DFT results

With PET-OMat-S (machine-learned potential), we obtain for tetragonal Nb₃Ti₂N₅ (I4/mmm) a frequency of the lowest Γ-point optical mode (negative values denote imaginary frequencies) of 77.71 1/cm.
With MACE-MPA-0+D3(BJ) (machine-learned potential), we obtain for LiCH3O3 (Pna21) (-0.5% biaxial strain in the (001) plane) a frequency of the lowest Γ-point optical mode (negative values denote imaginary frequencies) of 43.13 1/cm.
With DFT (LDA), we obtain for cubic potassium niobate (Pm3̄m) (-1.2% uniaxial strain along [111]) a frequency of the lowest Γ-point optical mode (negative values denote imaginary frequencies) of -107.1 1/cm.
Calculations on RuMoN2 (P3m1) with SevenNet-l3i5 (machine-learned potential) yield a frequency of the lowest Γ-point optical mode (negative values denote imaginary frequencies) of -111.9 1/cm.
Calculations on tetragonal GeSi₅ (I4̄m2) (-0.5% biaxial strain in the (110) plane) with Tersoff (force field) yield a frequency of the lowest Γ-point optical mode (negative values denote imaginary frequencies) of 166.5 1/cm.
Calculations on In2GaP3 (Imm2) (+2.25% shear strain between [010] and [001]) with DFT-PBEsol yield a frequency of the lowest Γ-point optical mode (negative values denote imaginary frequencies) of 66.10 1/cm.
Calculations on AlNbO4 (P21) with SevenNet-l3i5 (machine-learned potential) yield a frequency of the lowest Γ-point optical mode (negative values denote imaginary frequencies) of 122.4 1/cm.
Calculations on trigonal MgCuSSe (P3m1) with MACE-MPA-0 (machine-learned potential) yield a frequency of the lowest Γ-point optical mode (negative values denote imaginary frequencies) of 57.64 1/cm.